- reaction Ni(CH3CH(CH2)NC(CH3)NCH(CH3)CH3)(iPr-amd)* → Ni(iPr-amd)* + CH3CH(CH2)NC(CH3)NCH(CH3)CH3* on Ni/Si-terminated NiSi(010) (axes b < a < c), iPr-amd: N,N'-diisopropylacetamidinate: rev-vdW-DF2 (remark: this method puts whole depositions too far uphill; the surface itself rearranges) reaction energy E$_{rxn}$, non-interacting separate adsorbates -1.76 eV
- Si$_{0.5}$Ge$_{0.5}$(100)-(2×1), with one Cl on each dimer atom, etch step (*GeCl)(*Si)2SiCl + H(g) → (*Si)2SiHCl + *GeCl• (H• breaking the Si-Ge dimer bond, from the Si side), initial-state d(Si–Cl) = 2.05 Å, d(Si–Si) = 2.35, 2.36 Å, d(Si–Ge) = 2.47 Å, 1.22 nm² surface cell: RPBE//r2SCAN+rVV10 (remark: not checked against measurements; one random arrangement of the alloy) reaction energy ΔE$_r$ from the isolated reactants to the product -1.25 eV
- hydroxylated anatase TiO2(001), with 4.7 terminal OH per nm², reaction O-H* + O-Ti(OtBu)3* → (O)2Ti(OtBu)2* + tBuOH (later ligand exchange; following O-H* + Ti(OtBu)4 → O-Ti(OtBu)3* + tBuOH; the grafted Ti is bonded to one O and one OH of the surface), 1.28 nm² cell: r2SCAN+rVV10 (remark: not checked against measurements) reaction energy to the separated products 1.59 eV, ΔE$_{rxn}$ (separated products, best site found) 0.64 eV, reaction energy to the adsorbed products, before desorption 0.16 eV, desorption energy of the gas-phase product 1.43 eV
- surface step Co(CH$_2$CHCH$_2$)* + H* → Co* + CH$_3$CHCH$_2$* on a CoSi$_2$(110) surface terminated by both Co and Si: rev-vdW-DF2 (remark: this method puts whole depositions too far uphill) reaction energy E$_{rxn}$, non-interacting separate adsorbates -0.83 eV
- cyclo[C(CF$_3$)CHC(CF$_3$)OSiO]* → SiOC(CF$_3$)(CHC(CF$_3$)(O))* over the (111)-oriented Ir surface: r2SCAN+rVV10//rev-vdW-DF2 (remark: not checked against measurements) reaction energy E$_{rxn}$, non-interacting separate adsorbates 0.15 eV
- reaction Al(N(CH3)2)2(iPr-amd)* → Al(N(CH3)2)2* + iPr-amd* on Al-terminated NiAl(100), iPr-amd: N,N'-diisopropylacetamidinate: optB88-vdW//rev-vdW-DF2 (remark: this method puts whole depositions too far uphill) reaction energy E$_{rxn}$, non-interacting separate adsorbates -0.91 eV
- the reaction Cu(C2H5)* → Cu(C2H4)* + H* on Al/Cu-terminated η2-CuAl(001) (axes b < c < a): optB88-vdW//rev-vdW-DF2 (remark: this method puts whole depositions too far uphill) reaction energy E$_{rxn}$, non-interacting separate adsorbates 0.30 eV
- surface step Rh(CH$_2$CHCH$_2$)$_3$* + O* → Rh(CH$_2$CHCH$_2$)$_2$* + CH$_2$CHCH$_2$O* on the (111) face of rhodium: r2SCAN+rVV10//rev-vdW-DF2 (remark: this method puts whole depositions too far uphill; the slab's lower magnetic state isn't used) reaction energy E$_{rxn}$, non-interacting separate adsorbates -1.41 eV
- dissociation of adsorbed CH$_3$OH into adsorbed CH$_3$ and adsorbed OH on Ru(0001) bearing 1.9 1,3-cyclohexadiene molecules per nm², 1.59 nm² cell, chd: 1,3-cyclohexadiene: RPBE//rev-vdW-DF2 (remark: not checked against measurements) reaction energy E$_{rxn}$, non-interacting separate adsorbates -0.59 eV
- *CH$_2$ → *CH + *H on the Si/Ti-terminated Ti$_5$Si$_3$(0001) facet: RPBE//rev-vdW-DF2 (remark: not checked against measurements; the program warned about an electronic state) reaction energy E$_{rxn}$, non-interacting separate adsorbates -1.00 eV
- chlorine-terminated Ge(001)-2×1 surface, reaction SiH3(g) + Cl* → SiH3Cl(g) (abstraction by a radical) at a surface Sn atom next to Ge, 2.56 nm² simulation cell: r2SCAN+rVV10 (remark: not checked against measurements) overall reaction energy, from separated reactants to separated products -1.24 eV, energy of the adsorbed products relative to the separated reactants, before desorption -1.53 eV, desorption energy of the gas-phase product 0.29 eV
- a-Nb$_2$O$_5$, reaction Nb-O + H2S → Nb-SH + H-O of one molecule with one Nb-O bond, site selected for a low-lying product state, Nb–O distance 1.83 Å, first shell of 5 O for the attacked Nb and 2 Nb for the leaving O, Nb–O–Nb = 109°: PBE0-D3(BJ) on r2SCAN+rVV10 geometries (remark: the same calculation in r2SCAN+rVV10 missed its lab check on reaction energies; a learned potential made the glass; other bonds change too; the search is unsure in glasses with a metal; the attacked bond doesn't fully break) ΔE$_{rxn}$ (vs. free molecule + empty glass, negative = favourable) -0.68 eV
- a-CaMgSi$_2$O$_6$, reaction Ca-O + NH3 → Ca-NH2 + H-O of one molecule with one Ca-O bond, one scissile bond of 2.38 Å picked for a low-energy TS, attacked Ca centre bearing 5 O, departing O bearing 1 Si and 3 Ca at 112°, 118° and 136° to the scissile bond: r2SCAN on r2SCAN+rVV10 geometries (remark: the same calculation in r2SCAN+rVV10 missed its lab check on reaction energies; a learned potential made the glass; other bonds change too; the search is unsure in glasses with a metal) ΔE$_{rxn}$ (vs. free molecule + empty glass, negative = favourable) 0.93 eV
- decomposition of adsorbed CCHCHCC to adsorbed CHCHCC and adsorbed atomic carbon on Al/Ru-terminated RuAl(110): r2SCAN+rVV10//rev-vdW-DF2 (remark: not checked against measurements; the slab's lower magnetic state isn't used) reaction energy E$_{rxn}$, non-interacting separate adsorbates -0.02 eV
- BPSG with an atomic ratio B:P:Si = 3:2:14 (modeled as Si$_{28}$B$_6$P$_4$O$_{75}$), reaction P-O + CH3OH → P-OCH3 + H-O of one molecule with one P-O bond, one bond selected for low product energy, r = 1.57 Å, CN(attacked P) = 4 O, CN(leaving O) = 1 P + 1 Si, angle at the leaving atom 151°: rev-vdW-DF2 on r2SCAN+rVV10 geometries (remark: the same calculation in r2SCAN+rVV10 missed its lab check on reaction energies; the glass is a bond-switching model) ΔE$_{rxn}$ (vs. free molecule + empty glass, negative = favourable) -0.67 eV
- a-InGaZnO$_4$, reaction Zn-O + HCl → Zn-Cl + H-O of one molecule with one Zn-O bond, local environment of one typical 2.01 Å bond: 4 O around the attacked Zn, 2 Zn and 2 In around the departing O, with angles of 107°, 118° and 127° to the bond at the latter: r2SCAN+rVV10 (remark: this method missed its lab check on reaction energies; a learned potential made the glass; other bonds change too; the search is unsure in glasses with a metal; the molecule falls apart with no barrier; includes a lasting rearrangement of the glass) ΔE$_{rxn}$ (vs. free molecule + empty glass, negative = favourable) 0.13 eV
- fluorine-terminated bixbyite-type In$_2$O$_3$(111) with a F surface density of 3.4 nm⁻², ligand transfer F* + HCOOH → HCOO* + HF, which hands HCOO to a top In atom (originally bonded to 3 O and 3 F), in-plane supercell area: 1.78 nm2: rev-vdW-DF2//r2SCAN+rVV10 (remark: not checked against measurements; the ligand ends on another atom) net reaction energy including product desorption, relative to the separated reactants -0.40 eV
- otherwise adsorbate-free GaP(001)-2×4 with cation–anion mixed dimers, reaction C2H5* + H* → C2H6(g) (recombinative desorption) at the two atoms of one dimer (Ga-C2H5 and P-H), computational cell spanning 2.36 nm^2: r2SCAN+rVV10 (remark: not checked against measurements; the surface rearranged as it relaxed) reaction energy to the separated products 0.20 eV, reaction energy to the adsorbed products, before desorption -0.01 eV, E$_{des}$ of the gas-phase product 0.21 eV
- the reaction Al(CH3)2ClF* → Al(CH3)2Cl* + F* on Al-terminated D023-ZrAl3(110): optB88-vdW//rev-vdW-DF2 (remark: this method puts whole depositions too far uphill) reaction energy E$_{rxn}$, non-interacting separate adsorbates 0.27 eV
- reaction SiHCl$_3$* → SiHCl$_2$* + Cl* on Co/Si-terminated CoSi(100) precovered with 8.5 Cl per nm², periodic surface cell of 1.17 square nanometres: rev-vdW-DF2 (remark: not checked against measurements; the surface itself rearranges; the layer rearranges into a higher form than its reference, and a lower one may exist) reaction energy E$_{rxn}$, non-interacting separate adsorbates 2.04 eV
- reaction TiCp2* → Ti(Cp)* + (Cp)* on Si/Ti-terminated C54-TiSi2(131) (axes a < b < c): rev-vdW-DF2 (remark: this method puts whole depositions too far uphill; an adsorbate's ring lies on the surface, and has nearly left its metal) reaction energy E$_{rxn}$, non-interacting separate adsorbates -0.14 eV
- amorphous Al$_2$O$_3$ with 7.2 OH/nm², reaction O-H* + TiCl4 → O-TiCl3* + HCl (first ligand exchange), 1.11 nm² simulation cell: r2SCAN+rVV10 (remark: not checked against measurements; one patch of a glass that a learned potential made; other bonds change too) overall reaction energy, from separated reactants to separated products -0.95 eV, energy of the adsorbed products relative to the separated reactants, before desorption -1.19 eV, desorption energy of the gas-phase product 0.24 eV
- amorphous Ga2O3, reaction Ga-O + HBr → Ga-Br + H-O of one molecule with one Ga-O bond, at one 1.79 Å bond picked for a low transition state and for a low product, with the attacked Ga bonded to 4 O, and the leaving O to 2 Ga at an angle of 103° to the bond: PBE0-D3(BJ) on r2SCAN+rVV10 geometries (remark: the same calculation in r2SCAN+rVV10 missed its lab check on reaction energies; a learned potential made the glass; other bonds change too; the search is unsure in glasses with a metal; the molecule falls apart with no barrier; the attacked bond doesn't fully break) ΔE$_{rxn}$ (vs. free molecule + empty glass, negative = favourable) -1.72 eV
- reaction HfCp(NH)Cl2* → Hf(HCl)CpNCl* on Hf/N-terminated HfN(100): RPBE//rev-vdW-DF2 (remark: this method puts whole depositions too far uphill) reaction energy E$_{rxn}$, non-interacting separate adsorbates 3.20 eV
- the reaction Ta(NH2)Cp2* + H* → Ta(NH2)(Cp)* + CpH* on N-terminated ε-TaN(10-11): RPBE//rev-vdW-DF2 (remark: this method puts whole depositions too far uphill) reaction energy E$_{rxn}$, non-interacting separate adsorbates -0.24 eV
- the reaction SiBr* → Br* + Si* on Si-terminated ZrSi2(021) (axes c < a < b): r2SCAN+rVV10//rev-vdW-DF2 (remark: not checked against measurements) reaction energy E$_{rxn}$, non-interacting separate adsorbates -0.50 eV
- hexagonal wurtzite ZnO(0001) surface hydroxylated with 5.6 bridge-bonded OH per nm², reaction OH* + H2S → SH* + H2O (surface group's replacement), 1.08 nm² simulation cell: ωB97M-V//r2SCAN+rVV10 (remark: not checked against measurements; other bonds change too; the polar slab has an unscreened field; the product isn't quite the equation's) overall reaction energy, from separated reactants to separated products -0.68 eV, desorption energy of the gas-phase product 0.96 eV
- hydrogenated amorphous silicon (a-Si:H) containing 10% hydrogen (H$_{12}$Si$_{108}$ supercell), reaction Si-H + CH3OH → Si-OCH3 + H2 of one molecule with one Si-H bond, averaged over 3 representative bonds: rev-vdW-DF2 on r2SCAN+rVV10 geometries (remark: the same calculation in r2SCAN+rVV10 missed its lab check on reaction energies; a learned potential made the glass; some cells of the glass have a lower form) overall reaction energy from the separated molecule and glass to the reacted glass and gaseous by-product (negative if exothermic) -0.02 eV
- HCO(ad) → CH(ad) + O(ad) on Al/Co-terminated CoAl(110) precovered with Al(CH$_3$) at 3.3 × 10¹⁴ cm⁻², periodic surface cell of 0.91 square nanometres: RPBE//rev-vdW-DF2 (remark: not checked against measurements; the program warned about an electronic state) reaction energy E$_{rxn}$, non-interacting separate adsorbates -0.82 eV
- CH$_3$OH* → CH$_2$OH* + H* on Mo(321) precovered with 1.2 C$_6$H$_6$/nm², periodic surface cell of 1.67 square nanometres: optB88-vdW//rev-vdW-DF2 (remark: not checked against measurements) reaction energy E$_{rxn}$, non-interacting separate adsorbates -0.56 eV
- otherwise hydrogen-covered germanium (110) surface, reaction SiCl3* + H* → SiCl2* + HCl(g) (elimination from an adsorbed fragment; the group's Cl leaves with the other site's H) at two bonded surface atoms (Ge-SiCl3 and Ge-H), 1.36 nm² simulation cell: HSE06-D3(BJ)//r2SCAN+rVV10 (remark: not checked against measurements; a state with two lone dangling bonds may have a lower, spin-polarized form; other bonds change too) reaction energy to the separated products 2.38 eV, reaction energy to the adsorbed products, before desorption 2.07 eV, desorption energy of the gas-phase product 0.30 eV
- reaction Al(CH3CH(CH2)CH3)(hfac)* → Al(hfac)* + CH3CH(CH2)CH3* on Al/Cu-terminated θ-CuAl2(101), hfac: hexafluoroacetylacetonate: optB88-vdW//rev-vdW-DF2 (remark: this method puts whole depositions too far uphill) reaction energy E$_{rxn}$, non-interacting separate adsorbates 0.66 eV